First-principles data

r2SCAN+rVV10 run on Ru(0001)-p(2×2)-O (θ = 1/4, hcp sites), F atom (bonded to 3 Ru of the surface) of reacted CF (split into CO (with O from the slab, on Ru) and F (on Ru)), adsorbate coverage of 0.99 per nm² (remark: other products may be lower) finished: minimum adsorbate–substrate bond length d(F–Ru) = 2.23 angstrom, longest F–Ru bond length to the surface = 2.28 angstrom, vertical distance above the highest heavy atom of the adsorbate-free surface = 0.4 angstrom